DFT results

- rhombohedral AuAg intermetallic in R-3m, rhombohedral, Zn substituting for Au (ZnAu), 25% Zn doping: PBE lattice parameter a 2.905 Å, length of lattice vector c 14.40 Å, mean distance between the dopant and its 12 nearest neighbours 2.917 Å, lattice volume change on a per-atom basis -2.251 %
- tetragonal TlGaSe2 (thallium gallium selenide) in I4/mcm, tetragonal: HSE06@PBE calculated Eg 0.98 eV; vs experiment: TlGaSe2 (monoclinic, C2/c): band gap = 1.95 eV (indirect)
- tetragonal Zr2Ir intermetallic in I4/mcm, tetragonal: PBEsol E_f -0.68 eV/atom
- hexagonal NbC (niobium carbide) in P63/mmc, hexagonal, (0001) surface plane, d_slab = 4.4 Å: PBE nearest-neighbor distance averaged over all atoms 2.149 Å, film thickness (nucleus to nucleus) 2.331 Å, separation of the closest pair of atoms 2.149 Å